Q: What does r²SCAN give for zirconium dibromide [No. 225]?
A: The N(E) within ~0.2 eV of E_F is 2.220 states/eV per atom and the ⟨v_F⟩ is 1.385 10⁵ m/s.

Task: estimate the PBEsol result for PbSi3C2Ge2 [Cm].
Answer: N(E) within ~0.2 eV of E_F 0.298 states/eV per atom

Task: estimate the PBEsol result for NbRuCuAl [No. 47] (under biaxial strain of +0.8% in the (001) plane).
Answer: N(E) within ~0.2 eV of E_F 0.522 states/eV per atom, ⟨v_F⟩ 5.008 10⁵ m/s and elastic strain energy 1.885 meV/atom

Task: estimate the PBEsol result for γ-TiCu [No. 129].
Answer: N(E) within ~0.2 eV of E_F 0.602 states/eV per atom and ⟨v_F⟩ 3.940 10⁵ m/s

Task: estimate the LDA result for vanadium nitride [No. 194] (under biaxial strain of +0.5% in the (0001) plane).
Answer: N(E) within ~0.2 eV of E_F 0.409 states/eV per atom and ⟨v_F⟩ 2.858 10⁵ m/s

Q: What does PBEsol give for BaLa2Zr [No. 187]?
A: The N(E) within ~0.2 eV of E_F is 1.476 states/eV per atom.

Q: What does LDA give for copper gallium diselenide [No. 123] (uniaxial strain ε = -3% along [001])?
A: The N(E) within ~0.2 eV of E_F is 0.386 states/eV per atom and the ⟨v_F⟩ is 7.544 10⁵ m/s.

Q: What does WC give for an atomically thin sheet of ReSSe?
A: The N(E) within ~0.2 eV of E_F is 0.761 states/eV per atom.

Task: estimate the SCAN result for NiSi [Pmmn] (+2.4% biaxial strain in the (100) plane).
Answer: N(E) within ~0.2 eV of E_F 0.253 states/eV per atom and ⟨v_F⟩ 5.917 10⁵ m/s

Task: estimate the LDA result for RhCoAl2 [No. 123].
Answer: N(E) within ~0.2 eV of E_F 0.436 states/eV per atom, ⟨v_F⟩ 3.085 10⁵ m/s and largest local magnetic moment (spin contribution) 0.000 μB

Task: estimate the PBE result for Ni3AgMg4 [No. 65].
Answer: N(E) within ~0.2 eV of E_F 0.556 states/eV per atom

Q: What does r²SCAN give for Rh3Co3Al2 [P-6m2]?
A: The N(E) within ~0.2 eV of E_F is 0.645 states/eV per atom, the electron spin polarization in an energy window around E_F is -46.69 % and the largest local magnetic moment (spin contribution) is 1.987 μB.